Task: estimate the DFT (LDA) result for Mg<sub>3</sub>CaSb<sub>2</sub>N<sub>6</sub> in P1 (remark: doubtful).
Answer: harmonic average of the effective mass of holes over crystal directions 3.362 m_0

Task: estimate the DFT-r2SCAN result for Na2H2I3Br in Fmm2 (remark: doubtful).
Answer: harmonic average of the effective mass of holes over crystal directions 0.746 m_0

Q: What does r2SCAN+rVV10+SOC give for Ba3SeTe2 in Immm?
A: The harmonic average of the effective mass of holes over crystal directions is 0.436 m_0.

Q: What does DFT-PBEsol give for Zn<sub>2</sub>CdMgO<sub>4</sub> in I-4m2 (remark: doubtful: the gap is so narrow that the bands may be inverted)?
A: The harmonic average of the effective mass of holes over crystal directions is 0.651 m_0.

Task: estimate the DFT-r2SCAN result for BiCaS<sub>2</sub>Br in C2/m.
Answer: harmonic average of the effective mass of holes over crystal directions 2.420 m_0

Task: estimate the HISS result for AlIn<sub>2</sub>YN<sub>4</sub> in Pmm2.
Answer: harmonic average of the effective mass of holes over crystal directions 1.704 m_0, shear modulus (VRH average) 59.05 GPa, Hill Young's modulus E<sub>H</sub> 156.9 GPa, Γ-point frequency of the computational cell's topmost phonon branch 721.1 cm^-1, ν (Hill average) 0.329 and isotropic aggregate V<sub>P</sub> 6.306 km/s

Task: estimate the LMBJ result for AlYO<sub>2</sub>S in P4mm (remark: doubtful).
Answer: harmonic average of the effective mass of holes over crystal directions 1.017 m_0

Q: What does TASK give for Mg2CuGaSe4 in I-42m?
A: The harmonic average of the effective mass of holes over crystal directions is 1.074 m_0.

Task: estimate the DFT (LDA) result for CuLi<sub>2</sub>PS<sub>4</sub> in I-4.
Answer: harmonic average of the effective mass of holes over crystal directions 1.056 m_0, shear modulus (VRH average) 20.75 GPa, Hill Young's modulus E<sub>H</sub> 55.12 GPa, elastic modulus C<sub>11</sub> 74.23 GPa, elastic modulus C<sub>12</sub> 37.56 GPa and elastic modulus C<sub>13</sub> 47.04 GPa

Task: estimate the SG4 result for KN<sub>3</sub> in R-3m.
Answer: harmonic average of the effective mass of holes over crystal directions 2.422 m_0

Q: What does MVS give for ScSrTe<sub>3</sub> in C2/m (remark: doubtful)?
A: The harmonic average of the effective mass of holes over crystal directions is 0.547 m_0.

Q: What does DFT (LDA) give for TiLi<sub>3</sub>NaS<sub>4</sub> in P-43m?
A: The harmonic average of the effective mass of holes over crystal directions is 1.727 m_0.

Task: estimate the mBJ result for Co<sub>4</sub>Nb<sub>2</sub>Ta<sub>2</sub>SiGe<sub>3</sub> in I-42m (remark: doubtful).
Answer: harmonic average of the effective mass of holes over crystal directions 0.603 m_0

Q: What does DFT-HSE06 give for Cs2Li2OIBr in #107 (remark: doubtful)?
A: The harmonic average of the effective mass of holes over crystal directions is 2.207 m_0.

Task: estimate the DFT-PBEsol result for TaAu<sub>3</sub>Se<sub>2</sub>Te<sub>2</sub> in Cmm2.
Answer: harmonic average of the effective mass of holes over crystal directions 0.299 m_0, shear modulus (VRH average) 17.71 GPa, Hill Young's modulus E<sub>H</sub> 45.13 GPa, ν (Hill average) 0.274 and isotropic aggregate V<sub>P</sub> 2.564 km/s

Task: estimate the mTASK result for B<sub>2</sub>CSe in I-42d.
Answer: harmonic average of the effective mass of holes over crystal directions 0.304 m_0

Task: estimate the MVS result for Bi<sub>2</sub>CuBa<sub>2</sub>Li in P-6m2.
Answer: harmonic average of the effective mass of holes over crystal directions 0.123 m_0

Q: What does PBEsol+D3 give for Al<sub>3</sub>As<sub>2</sub>Sb in Imm2 (remark: doubtful)?
A: The harmonic average of the effective mass of holes over crystal directions is 0.217 m_0.

Q: What does TASK give for Li4CuBr5 in R3m?
A: The harmonic average of the effective mass of holes over crystal directions is 1.473 m_0.

Q: What does DFT-PBEsol give for Al<sub>6</sub>GaAs<sub>7</sub> in R3m?
A: The harmonic average of the effective mass of holes over crystal directions is 0.230 m_0, the shear modulus (VRH average) is 40.07 GPa, the Hill Young's modulus E<sub>H</sub> is 101.4 GPa, the elastic modulus C<sub>11</sub> is 133.0 GPa and the elastic modulus C<sub>12</sub> is 45.41 GPa.

Q: What does r2SCAN+D4 give for LaBiO4 in C2/c (remark: doubtful)?
A: The harmonic average of the effective mass of holes over crystal directions is 2.300 m_0.

Task: estimate the optB88-vdW result for InCd<sub>2</sub>LiTe<sub>2</sub>Se<sub>2</sub> in Fmm2.
Answer: harmonic average of the effective mass of holes over crystal directions 0.262 m_0, shear modulus (VRH average) 12.67 GPa, Hill Young's modulus E<sub>H</sub> 33.83 GPa, Γ-point frequency of the computational cell's topmost phonon branch 315.6 cm^-1, ν (Hill average) 0.335 and isotropic aggregate V<sub>P</sub> 3.197 km/s

Task: estimate the DFT-PBEsol result for Li<sub>2</sub>KCsTe<sub>2</sub> in P-3m1.
Answer: harmonic average of the effective mass of holes over crystal directions 0.647 m_0, shear modulus (VRH average) 11.44 GPa, Hill Young's modulus E<sub>H</sub> 28.47 GPa, elastic modulus C<sub>11</sub> 35.62 GPa and elastic modulus C<sub>12</sub> 6.29 GPa

Q: What does DFT-PBEsol give for PbCaK<sub>2</sub>Br<sub>6</sub> in R3?
A: The harmonic average of the effective mass of holes over crystal directions is 2.699 m_0, the shear modulus (VRH average) is 6.50 GPa, the Hill Young's modulus E<sub>H</sub> is 17.65 GPa, the elastic modulus C<sub>11</sub> is 32.19 GPa and the elastic modulus C<sub>12</sub> is 19.90 GPa.